First-principles data

RPBE run on RuO2 (001) surface (#205), 4.8 Å thick finished: density of states within about 0.2 eV of the Fermi level = 0.572 states/eV per atom
optB88-vdW run on HfGeO4 (P2/c) finished: formation energy = -2.66 eV/atom
PBE+D3(BJ) run on Ga2InP3 (11-20) surface (#156), 3.9 Å thick finished: ionization potential = 5.37 eV
HSE run on Ta2O5 (#59) finished: theoretical band gap = 3.76 eV [experiment: Ta2O5 (phase not stated): band gap 3.9 eV]